First-principles data

Formula  Symmetry  Case  Theory  Remark  Result
rhombohedral CsGeCl3  R3m  (10-10) surface, ending in Cl over CsGe, from the bulk band edges  r²SCAN+rVV10  -  IP 5.15 eV
tetragonal Pt5AgSi  P4/mmm  (101) face, top layer Pt, then Pt and Pt and, on the other side, top layer Pt, then Pt and AgSi  DFT (r2SCAN)  -  avg. surface energy γs 1.78 J/m²; tensile surface stress averaged over both faces and all in-plane directions 1.4 N/m
monoclinic SrB2S4  P21/c  (010) face, top layer S, then B, from the bulk band edges  hybrid DFT (HSE06)  -  E_vac − E_CBM 2.33 eV
tetragonal ordered CdTe0.5Se0.5  I-42d  Se-on-Cd antisite (Se_Cd)  r²SCAN+rVV10 with HSE06 band edges  further charges may be stable  FWHM at room temperature of the luminescence from electron capture by a centre of charge +1 0.39 eV
luzonite Cu3AsS4  -  single As ↔ Cu site swap, charge: 0  DFT (r2SCAN)  -  formation energy of a pair of neighbouring anti-site defects 1.66 eV
GexTi1−xO2 (x = 0.381)  P42/mnm  random solid solution  DFT (r2SCAN)  -  heat of formation -2.72 eV/atom
triclinic In2NpF4  P-1  -  r²SCAN+rVV10  -  average volume per atom 24.9 Å3/atom
zinc monoxide  -  complex of a S dopant on an O site and an Al dopant on a Zn site (S_O–Al_Zn)  DFT (r2SCAN)  -  binding energy of the complex for Al_Zn⁺ + S_O⁰ -> (Al_Zn-S_O)⁺ (> 0 is attractive) -0.54 eV
tetragonal ZrNiGa2  I4mm  (100) face, top layer ZrNi, then 2 Zr  DFT (r2SCAN)  -  direction-averaged surface stress (tensile positive) 1.8 N/m
tetragonal indium(II) sulfide  I4/mmm  (110) face, top layer InS, then InS, from the bulk band edges  DFT (r2SCAN)  -  E_vac − E_CBM 4.44 eV
GaAlO3  Pna21  Ga vacancy, site 4a at 0.18 0.84 0.19  r²SCAN with HSE06 band edges  -  zero-phonon transition energy for electron capture by the q = -2 defect 2.15 eV; Franck–Condon relaxation energy on electron trapping by the -2 charge state 1.42 eV; mean energy of the phonons coupled to electron capture by a center of charge -2 68 meV; lower bound on the electron–phonon coupling strength (Huang–Rhys S) for electron capture at defect charge -2 20.8; classical barrier for electron capture by multiphonon emission at a center of charge -2 0.09 eV
rhombohedral In6MoO12  R-3  C dopant on an O site (C_O), 18f (0.02, 0.18, 0.88)  hybrid DFT (HSE06)  -  (3+/4+) transition level above the valence band 3.06 eV; (3+/4+) transition level below the conduction band 0.61 eV